| Crystal | Symmetry | Case | Functional | Strain averaged over the two transverse directions [%] |
|---|---|---|---|---|
| NiHI | P63/mmc | +0.75% uniaxial deformation along [0001] | DFT-PBE | -0.096 |
| FeCuBaYO5 | P4mm | -1.5% uniaxial deformation along [001] | DFT (LDA) | 0.227 |
| SnPb3SeTe3 | P4/mmm | -0.5% uniaxial deformation along [110] | DFT-PBEsol | 0.022 |
| Ni2PtTeO6 | R3 | -0.8% uniaxial deformation along [11-20] | DFT-PBE | 0.332 |
| ordered ZnS0.5Se0.5 | P-4m2 | -1.2% uniaxial deformation along [001] | DFT-PBE | 0.443 |
| Fe2S3 | R-3c | +3% uniaxial strain along [0001] | DFT-PBEsol | -0.733 |
| TlLaMg | P-62m | -0.8% uniaxial deformation along [11-20] | DFT-PBEsol | 0.212 |
| ordered MoSe0.5Te1.5 | P3m1 | +1% uniaxial deformation along [11-20] | rev-vdW-DF2 | -0.209 |